HSE06 predicts that a neutral W vacancy (site 2 of 3) in Ta2W5Mo [Pbam] (32-atom cell) has a density of states within about 0.4 eV of the Fermi energy of 0.424 states/eV per atom.
r²SCAN+rVV10 predicts that the (10-10) surface of CaCu2Si [P63/mmc] (3.5 Å film) (remark: doubtful) has a density of states within about 0.2 eV of the Fermi energy of 0.330 states/eV per atom.
HSE06 gives a lanthanum-for-tantalum substitution (LaTa) (site 1 of 2) in BiTaO4 (bismuth tantalum oxide) [#2] (on 1 of 4 sublattice sites) a calculated gap between the highest occupied and lowest unoccupied levels of 2.460 eV.
r2SCAN predicts that Au substituting for Ag in phi-AgIn2 [I4/mcm] (1 in 8) (remark: doubtful: the k-mesh, or the interpolation on it, may be too coarse) has a lattice parameter a of 6.909 angstrom and a c of 5.625 angstrom.